Q: What does r2SCAN+rVV10 give for amorphous C46H32Si12B10 at 2.359 g/cm³ (remark: a learned potential made the glass)?
A: The electronic dielectric constant is 6.90 and the static dielectric constant κ is 9.42.

Task: estimate the r2SCAN with HSE06's shift result for amorphous Hf0.48Si0.35Al0.17O1.92 (remark: a learned potential made the glass).
Answer: calculated E_Tauc 5.853 eV and optical constant n at 633 nm 1.813

Q: What does DFT-HSE06 give for zirconium at the hafnium position (ZrHf) in amorphous O-Hf-Si (16.7 at.% Hf and 16.7 at.% Si, balance O) (site-averaged) (remark: this method failed its lab check; a learned potential made the glass)?
A: The E(1+/0) - E_VBM is 0.64 eV, the E_CBM - E(1+/0) is 5.30 eV, the E(0/1-) - E_VBM is 5.51 eV and the E_CBM - E(0/1-) is 0.43 eV.

Task: estimate the DFT-HSE06 result for carbon at the oxygen position (CO) in amorphous O-La-Hf (18.2 at.% La and 18.2 at.% Hf, balance O) (site-averaged) (remark: this method missed its lab check; a learned potential made the glass).
Answer: E_t − E_V, vertical transition 0 → +1 2.07 eV, vertical defect level below E_c, charge state 0 to +1 3.26 eV, E_t − E_V, vertical transition -1 → 0 1.85 eV, vertical defect level below E_c, charge state -1 to 0 3.48 eV, E_t − E_V, vertical transition -1 → -2 4.36 eV and vertical defect level below E_c, charge state -1 to -2 0.97 eV